Simulation summary

CuCl(110), ligand transfer Cl* + Hacnac → acnac* + HCl (acnac = 4-iminopent-2-en-2-olate), which hands acnac to a top Cu atom (originally bonded to 3 Cl), 1.60 nm² cell; r²SCAN+rVV10 (remark: the product has a lower form; the whole slab distorted, so it may not be the real surface); bond length of the newly formed O–Cu bond in the product state 1.94 angstrom